r²SCAN run on Cu (Fm-3m), Al-H pair (Al on Cu's site and interstitial H), 108-site supercell, 4.00 Å apart, sharing 1 host neighbour, H beside 6 Cu finished: relaxation volume change ΔV_rel on pairing = 0.0 Å^3, greatest distance moved by a host atom = 0.05 Å, Bader charge on Al = 1.76 e, d_min(Al-Cu) = 2.52 Å, displacement of Al from the ideal lattice site = 0.01 Å, Bader charge on H = -0.28 e
PBEsol (partly with r2SCAN force constants) + T-matrix and Boltzmann transport run on bixbyite In₂O₃ (Ia3̄, cubic), hydrogen at the oxygen position, q = +1, defect density 1×10²⁰ cm⁻³, without phonon-carrier scattering (remark: the same calculation in r2SCAN missed its lab check on dopants that give free carriers; the defect's scattering is probably a little low; rough, as an atom is too loosely held to be harmonic) finished: phonon heat conductivity at a temperature of 200 K = 14.9 W/(m K), phonon heat conductivity at a temperature of 400 K = 7.62 W/(m K), phonon heat conductivity at a temperature of 600 K = 5.37 W/(m K)
rev-vdW-DF2 run on reaction Ru(Me-amd)2* → Ru(CH3NC(CH2)NCH3)(Me-amd)* + H* on Ru(10-11), Me-amd: N,N'-dimethylacetamidinate (remark: this method puts whole depositions too far uphill) finished: ΔE_rxn (species adsorbed separately) = -0.45 eV
LAK on r2SCAN geometries run on amorphous In-Ga-Zn oxide (In:Ga:Zn = 2:1:2), In atom (neighbours O at 2.08, 2.13, 2.14, 2.14 and 2.16 Å; nearest metal Ga at 3.12 Å; 4.3 Å from the defect) at an O vacancy (charge +1; the missing O was bonded to 1 In and 2 Ga; nearest metals Ga at 1.6 Å, Ga at 2.0 Å, In at 2.5 Å, Zn at 3.4 Å and Zn at 3.5 Å) (remark: not checked against measurements; a learned potential made the glass; the structure isn't a minimum in HSE06; it may ionize in a larger cell; the isotropic part lacks core polarization; this form is never the stable one in HSE06) finished: ¹¹⁵In isotropic hyperfine coupling constant = 67.5 MHz, ¹¹⁵In hyperfine interaction along the principal axis of weakest coupling = 65.8 MHz, principal hyperfine parameter Aii of ¹¹⁵In (second largest in magnitude) = 66.2 MHz, ¹¹⁵In HFCC (largest-magnitude principal component) = 70.4 MHz
rev-vdW-DF2 run on BH2OC(CH3)(CHC(CH3)(O)) adsorbed on Mo(111) (remark: this method missed its lab check) finished: surface binding energy of the adsorbate, Eb (negative if bound) = -3.00 eV, formation energy referenced to gas-phase BH₃, H₂O, CH₄ and H₂ = 0.55 eV
PBEsol on rescaled r2SCAN geometries run on Rh (Fm3̄m, cubic), freestanding [100]-oriented nanowire, 0.43 nm in diameter,, 4-atom repeat unit (remark: not checked against measurements) finished: formation energy per atom relative to the parent bulk crystal at 0 K = 2.538 eV atom⁻¹, excess energy per unit nominal surface area at 0 K = 3.21 J/m2
HSE06 run on free-standing 2H-WS₂ monolayer with Ta at the W site (remark: not checked against measurements) finished: formation energy of the neutral defect, referenced to bcc Ta and bcc W = -0.50 eV
HSE06-D3(BJ)//r2SCAN+rVV10 run on amorphous TiO2 with 4.1 OH per nm², reaction Ru(tmm)(CO)3 → Ru(tmm)(CO)2* + CO (Ru(tmm)(CO)3 = tricarbonyl(trimethylenemethane)ruthenium) at a full inhibitor layer of aniline (bound by aniline + OH* → C6H6N* + H2O; 2.7 per nm²), less one molecule per cell,, 1.46 nm² cell (remark: not checked against measurements; one patch of a glass that a learned potential made) finished: ΔE, separated reactants → adsorbed products = -0.04 eV, net reaction energy with reactants and products at infinite separation = 0.38 eV
r2SCAN+rVV10 run on brookite-type TiO₂ with 2 Lu on the Ti sublattice and 1 vacancy on the O sublattice per 8 formula units, most stable arrangement identified, cell fully relaxed at 0 GPa (remark: this method missed its lab check; the brookite cell is partly reconstructed; these methods wrongly put other TiO2 phases below rutile; the brookite cell's phonons weren't tested) finished: energy relative to rutile = -133.5 meV per formula unit
HISS run on missing O atom near the interface of amorphous SiO₂ with amorphous InGaZnO₄, 1.6 Å into the amorphous SiO2 from interface 1, total charge +1, reaction: H in the O vacancy → the vacancy + H on a nearby anion (remark: one path at one site in one model; may include a change elsewhere in the stack; not checked against measurements) finished: forward reaction barrier = 2.26 eV, activation energy of the reverse reaction = 2.41 eV, energy change of the reaction (products minus reactants) = -0.15 eV
r2SCAN+rVV10 run on Hf adatom on freestanding 1T-PtSe₂ (monolayer) with an isolated Pt vacancy (remark: this method missed its lab check; may not be converged; the atom pulls one of the sheet's from its place; a much deeper state that heals the lattice may be missing) finished: binding energy at the global-minimum site with respect to the free atom, positive if bound = 13.00 eV, ΔE at the most stable site vs. bulk Hf = -6.32 eV
rev-vdW-DF2//PBE0-D3(BJ) run on gas-phase reaction Pt(MeCp)(CH3)3 → Pt(CH3)2 + cyclo[C(CH3)CH(CH3)CHCHCH] (remark: not checked against measurements) finished: ΔrH(298 K) = 129.5 kJ/mol